CsAlC₂S₂O₄ (P1̄) was studied in PBEsol, where its enthalpy of formation equals -1.38 eV/atom.
Within mBEEF, In₃Al₄P₇ (indium aluminum phosphide) (R3m) (remark: doubtful: it includes the strain energy of another functional's geometry) is found to have an enthalpy of formation of -0.54 eV/atom.
intermetallic WIr₂Ni (P4/mmm) was studied in LDA (remark: doubtful: it includes the strain energy of another functional's geometry), where its enthalpy of formation equals -0.13 eV/atom.
LiTiPtGa (F-43m) was studied in MS-B86bl, where its enthalpy of formation equals -0.85 eV/atom.
Within LDA, HgCd₃SSe₃ (Cm) (remark: doubtful: it includes the strain energy of another functional's geometry) is found to have an enthalpy of formation of -0.46 eV/atom.
intermetallic Ti₃Pt₄ (I4/mmm) was studied in AM05 (remark: doubtful: it includes the strain energy of another functional's geometry), where its enthalpy of formation equals -0.79 eV/atom.
Within rVV10, Al2PAs (R-3m) (remark: doubtful: it includes the strain energy of another functional's geometry) is found to have an enthalpy of formation of -0.21 eV/atom.
Within PET-OMat-S (machine-learned potential), Ta₃C₂ (tantalum carbide) (P4/mbm) is found to have an enthalpy of formation of -0.15 eV/atom.
Within r²SCAN, MgTl₂Cl₄ (magnesium thallium chloride) (C2/m) is found to have an enthalpy of formation of -1.60 eV/atom.
La₂Al₂Se₃S (Cm) was studied in HSE06, where its enthalpy of formation equals -1.58 eV/atom.
Within r²SCAN, HfZr₂TiN₄ (hafnium zirconium titanium nitride) (P6̄m2) is found to have an enthalpy of formation of -1.83 eV/atom.
AgCuCdSiS₄ (I4̄) was studied in r²SCAN, where its enthalpy of formation equals -0.62 eV/atom.
Cs₂Ac₂SeS₃ (Pm) was studied in r²SCAN, where its enthalpy of formation equals -2.17 eV/atom.
intermetallic TiCu₄Al (Cmmm) was studied in PBEsol, where its enthalpy of formation equals -0.22 eV/atom.
Within AM05, BaLu₂O₃ (barium lutetium oxide) (P3̄m1) is found to have an enthalpy of formation of -2.81 eV/atom.
Cu₃Rh₄Ge₂ (copper rhodium germanide) (P3̄m1) was studied in LDA (remark: doubtful: it includes the strain energy of another functional's geometry), where its enthalpy of formation equals -0.27 eV/atom.
Ba₂AuP (barium gold phosphide) (R3̄m) was studied in WC, where its enthalpy of formation equals -0.84 eV/atom.
MnNiPdSe6 (P312) was studied in LDA (remark: not the ground state; doubtful: it includes the strain energy of another functional's geometry), where its enthalpy of formation equals -0.28 eV/atom.
Mn₂FeSi (manganese iron silicide) (F4̄3m) was studied in OFR2 (remark: not the ground state; doubtful), where its enthalpy of formation equals -0.38 eV/atom.
LiAgS (lithium silver sulfide) (F4̄3m) was studied in r²SCAN, where its enthalpy of formation equals -0.60 eV/atom.
Within r²SCAN, LuTaO₄ (lutetium tantalum oxide) (I4₁/a) is found to have an enthalpy of formation of -3.51 eV/atom.
Within PBEsol, Al₄NPAs₂ (P4̄2m) is found to have an enthalpy of formation of -0.52 eV/atom.
Within HSE06, Al5P2As3 (Cm) (remark: doubtful: it includes the strain energy of another functional's geometry) is found to have an enthalpy of formation of -0.67 eV/atom.
Within PBEsol, Ba₂GaTaO₆ (barium gallium tantalum oxide) (P4/mmm) is found to have an enthalpy of formation of -2.84 eV/atom.
intermetallic BaAg₂AuZn (I4mm) was studied in PET-MAD-S 1.6 (machine-learned potential), where its enthalpy of formation equals -0.34 eV/atom.
Within LDA, TaZrMoP₃ (tantalum zirconium molybdenum phosphide) (R3) (remark: doubtful: it includes the strain energy of another functional's geometry) is found to have an enthalpy of formation of -1.02 eV/atom.
Within PBEsol, NaTl₂NbSe₄ (sodium thallium niobium selenide) (I4̄2m) is found to have an enthalpy of formation of -0.65 eV/atom.
HfZrPtTe₆ (hafnium zirconium platinum telluride) (Cm) was studied in OFR2 (remark: doubtful: it includes the strain energy of another functional's geometry), where its enthalpy of formation equals -0.72 eV/atom.
Cu4TiTe4 (I-42m) was studied in BLYP (remark: doubtful: it includes the strain energy of another functional's geometry), where its enthalpy of formation equals -0.32 eV/atom.
Li2HgSiS3Se (Cm) was studied in r2SCAN+D3(BJ)-ATM, where its enthalpy of formation equals -1.00 eV/atom.
Y₂Rh₄Ga₃BC₂ (Amm2) was studied in PBEsol, where its enthalpy of formation equals -0.27 eV/atom.
Within PBEsol, TiIrAg2 (P4/mmm) is found to have an enthalpy of formation of -0.07 eV/atom.